Q: What does DD-PBE0 on HSE06 geometries give for sodium at the indium position (NaIn) in bixbyite indium(III) oxide (charge -1, spin 1/2, on the In site with 6 O at a mean 2.18 Å, about C1 symmetry, nucleus: In with 6 O at 2.08 to 2.40 Å, 2.4 Å from the atom with the most spin) (remark: this charge is never the stable one)?
A: The NQCC of ¹¹⁵In is 129 MHz and the site spin magnetisation (Voronoi-cell integration) is -0.006 electrons.

Task: estimate the DFT-HSE06 result for a gallium vacancy (VGa) in IGZO (InGaZnO4) (P2/m) (Ga and Zn ordered in rows, charge 0, spin 1/2, about C1 symmetry, nucleus: In with 6 O at 2.15 to 2.22 Å, 3.88 Å from the atom with the most spin) (remark: the state is in doubt).
Answer: NQCC of ¹¹⁵In 191 MHz, ηQ 0.32 and site spin magnetisation (Voronoi-cell integration) 0.000 electrons